spin-polarised G0W0 from r2SCAN (with r2SCAN+U's spin-orbit coupling added) gives double perovskite strontium copper tellurate (start: r²SCAN) a G0W0 quasiparticle band gap including spin-orbit coupling (r2SCAN starting point) of 2.46 eV, an exchange splitting of the conduction band edge from G0W0 on top of r2SCAN including spin-orbit coupling of 0.00 eV and a spin-orbit-corrected offset of the lowest empty d level above E_C in single-shot GW starting from r2SCAN of 0.00 eV.
spin-polarised G0W0 from r2SCAN (with PBEsol+U's spin-orbit coupling added) gives Mn2Sr2O5 (Pbam, No. 55) (start: r²SCAN) a G0W0 quasiparticle band gap including spin-orbit coupling (r2SCAN starting point) of 2.71 eV, an exchange splitting of the conduction band edge from G0W0 on top of r2SCAN including spin-orbit coupling of 0.00 eV and a spin-orbit-corrected offset of the lowest empty d level above E_C in single-shot GW starting from r2SCAN of 0.00 eV.